Calculated properties

Compound	Symmetry	Theory	Result
La2MoC2	P4_2/mnm	r²SCAN	occupation n_5d per La atom 2.2; occupation n_4f per La atom 0.2; barycentre of the filled part of the La 4f band referenced to the Fermi energy -1.85 eV; occupation n_4d per Mo atom 4.9; barycentre of the filled part of the Mo 4d band referenced to the Fermi energy -2.96 eV; occupation n_2p per C atom 3.1
Cs2UI6	Fm-3m	r2SCAN+U	net spin moment 0.00 Bohr magnetons per atom
Sc11Ni4Zn9	Cmmm	r²SCAN	ρλ along the worst axis 43.6 ×10⁻¹⁶ Ω m²
Au3In2Sn2	C2/m	r²SCAN	real dielectric function ε1(633 nm) -16; imaginary part of the dielectric function at 633 nm 26
Zr6CoS2	Pnnm	r²SCAN	density of electronic states at εF 0.80 per eV per atom
TlZnSnCl5	C2/c	r2SCAN+rVV10	volume per atom 29.4 Å³/atom
W8Mn	I4/mmm	r2SCAN+SOC	MAE density -3.66 MJ/m³; MCA energy -3.2 meV per magnetic atom; spin part of the magnetisation 0.20 T
lead(II) perrhenate (PbRe2O8)	P31m	r²SCAN	average QTAIM charge of Pb 1.63 e; average QTAIM charge of Re 2.96 e; average QTAIM charge of O -0.94 e